formula  symmetry  functional  volume [Å³ per atom]
MoNb11  Cmmm  r2SCAN  17.8